With scalar-relativistic r2SCAN, we obtain for an isolated pair of neutral O and Cu atoms (lowest electronic state found, the interaction energy over the bare nuclei's repulsion) (remark: not checked against measurements) a screening function χ at an internuclear separation of 0.4 Å of 0.108, a screening function χ at an internuclear separation of 0.45 Å of 0.0842, a screening function χ at an internuclear separation of 0.5 Å of 0.0661, a screening function χ at an internuclear separation of 0.6 Å of 0.0419, a screening function χ at an internuclear separation of 0.7 Å of 0.0275 and a screening function χ at an internuclear separation of 0.8 Å of 0.0183. With ωB97M-V//ωB97X-D3(BJ), we obtain for gaseous RuBr2(CO)4 (name: dibromotetracarbonylruthenium) a proportion of Br 4p character in the vertically ionised molecular orbital of 89 %, a proportion of Ru 4d character in the vertically ionised molecular orbital of 8 % and a √⟨r²⟩ of the orbital emptied upon vertical ionization of 1.7 Å. Calculations on the bond scission step Si(CH3)(OC(CH3)(CHC(CH3)(O)))(a) → SiOC(CH3)(CHC(CH3)(O))(a) + CH3(a) on the Ni(111) facet with optB88-vdW//rev-vdW-DF2 (remark: the same calculation in rev-vdW-DF2 missed its lab check) yield an activation barrier relative to the adsorbed reactant of 1.43 eV. With r2SCAN ΔSCF on r2SCAN+rVV10 geometries, we obtain for a surface Hf atom (bonded to 6 O, and to N of the adsorbate; 1.6 Å below the adsorbate-free surface's top heavy atom) beside intact adsorbed (3-aminopropyl)triethoxysilane on hydroxylated monoclinic HfO2 (-111) facet with 2.3 terminal OH and 2.3 μ-OH groups per nm² (adsorbed at a surface density of 0.76 × 10¹⁴ per cm²) (remark: its lab check passed, but had no case like this; partly dissociated, with a bond stretched by over 18%; a bond of the surface opens; less sure for a transition metal in a compound) a Hf 4f7/2 core-level shift with respect to the substrate line of 0.08 eV, a Hf 4f7/2 initial-state shift vs. the substrate line of 0.00 eV and a final-state term of ΔEB(Hf 4f7/2) relative to the substrate peak of 0.08 eV. Calculations on an isolated pair of neutral Mn and Ir atoms (lowest electronic state found, head-on collision, by centre-of-mass energy) with scalar-relativistic r2SCAN (remark: not checked against measurements; lacks spin-orbit coupling, which matters here) yield a distance of closest approach at 1 eV of 1.683 Å, a distance of closest approach at 3 eV of 1.609 Å, a distance of closest approach at 10 eV of 1.462 Å, a distance of closest approach at 30 eV of 1.281 Å and a distance of closest approach at 100 eV of 1.060 Å. With ωB97M-V/SMD//B3LYP-D4, we obtain for Si-Si bond cleavage in SiH(OSiH3)2-SiH3 (a cluster model of the native oxide on silicon) by HF2⁻ in aqueous solution (1 M etchant, 3 more waters treated explicitly, associative channel) (remark: this method missed its lab check; no saddle was found, so a constrained structure stands in for it) a ΔG at 25 °C from the separated reactants to the first transition state (Si–F bond formation with hydrogen transfer) of 54.9 kJ mol⁻¹ and a G(TS2) − G(separated reactants) for the Si–Si bond-breaking step at 25 °C of 53.2 kJ mol⁻¹. Calculations on the reaction Ir(SiH3)(CO)(g) → Ir(CO)(g) + SiH3(g) with r2SCAN-D4//ωB97X-D3(BJ) (remark: not checked against measurements; includes a large, rough spin-orbit shift) yield a ΔE_diss(0 K) of 2.85 eV. Calculations on the gas-phase reaction SiEt4 + H2O → SiEt3(OH) + C2H6 with PBE0-D3(BJ) yield a heat of reaction at 298 K (ΔH, negative if exothermic) of -95.7 kJ mol⁻¹ and a molar reaction entropy Δ_rS_m at 298 K and 1 bar of 24 J/(mol K). With HSE06+rVV10 on r2SCAN+rVV10 geometries, we obtain for Pb adatom on free-standing 1H-MoS2 monolayer with a MoS_6 vacancy, one Mo removed with all six nearest S (remark: the same calculation in r2SCAN+rVV10 missed its lab check; the empty opening is metastable) an E_bind at the most favourable binding site, free-atom reference, positive when bound of 7.14 eV and a most favourable site energy, adatom on the perfect sheet taken as zero of -6.03 eV. With optB88-vdW//r2SCAN+rVV10, we obtain for the reaction RuCpEt(CO)2 → Ru(C5H5)Et(CO)* + CO (RuCpEt(CO)2 = dicarbonyl(cyclopentadienyl)(ethyl)ruthenium) on amorphous Al2O3 surface bearing 7.2 OH groups per nm² (1.11 nm² surface unit cell) (remark: r2SCAN+rVV10 missed its lab check on barriers; one patch of a glass that a learned potential made; the slab has a lower form) an ETS relative to the separated reactants of 0.96 eV. Calculations on TaN(100) slab (cubic polymorph), initially bare, with Cl surface coverage of 15.6 atoms per square nanometre (surface unit cell of 0.77 nm²) with r2SCAN+rVV10 (remark: a rebuilt layer, which a real surface needn't reach; r2SCAN+rVV10's magnetism here may be an artefact; the slab may be too thin; the starting surface has a lower form) yield a WF of 5.92 eV and a work function change relative to the unmodified surface of 2.79 eV. With optB88-vdW//rev-vdW-DF2, we obtain for the dissociation of adsorbed CH3 into adsorbed CH2 and H on Ir(111) with 7.8 preadsorbed CH3 per nm² (1.03 nm² surface supercell) (remark: the same calculation in rev-vdW-DF2 missed its lab check on clean surfaces' barriers; the layer rearranges into a higher form than its reference, and a lower one may exist; an adsorbed state may be short-lived) an Ea,rev (from separately adsorbed products) of 0.28 eV.